Computed values

CeCu3B (Pm-3m) (on the lattice of CeRh3B) was studied in r2SCAN (remark: doubtful), where its electronic density of states near the Fermi level (within about 0.2 eV) equals 2.191 states/eV per atom and its highest spin moment of any atom equals 0.885 Bohr magnetons.